Calculated properties

Calculations on tetragonal LiScH (P4/nmm) with DFT (r2SCAN) yield a magnetic moment of 0.00 μB/atom.

Calculations on InMoS2 (P-6m2) with DFT-PBEsol yield a magnetic moment of 0.00 μB/atom.

Calculations on AcNiSn (I41md) with DFT (r2SCAN) yield a magnetic moment of 0.00 μB/atom.

Calculations on orthorhombic BiMgO(BO₃) (Pnma) with hybrid DFT (HSE06) yield a magnetic moment of 0.00 μB/atom.

Calculations on tetragonal IrOsO₄ (I4₁md) with DFT (r2SCAN) (remark: the magnetic order is undecided) yield a magnetic moment of 0.00 μB/atom.

With DFT-PBEsol, we obtain for tetragonal BaPt₂B (P4/mbm) a magnetic moment of 0.00 μB/atom.

Calculations on trigonal Nd₂Ti₃O₉ (P3̄c1) with DFT (r2SCAN) (remark: 4f moments left out) yield a magnetic moment of 0.00 μB/atom.

Calculations on orthorhombic Ba₂NF (Pmmn) with DFT (r2SCAN) yield a magnetic moment of 0.00 μB/atom.

With r²SCAN+rVV10, we obtain for beta-NaFeO2-type magnesium tin nitride a magnetic moment of 0.00 μB/atom.

Calculations on SrCdSe2 (P3m1) with DFT (r2SCAN) yield a magnetic moment of 0.00 μB/atom.

With DFT (r2SCAN), we obtain for tetragonal SrZn₄ (I4/mmm) a magnetic moment of 0.00 μB/atom.

Calculations on cubic LiYPd₂ (Fm3̄m) with DFT-PBE yield a magnetic moment of 0.00 μB/atom.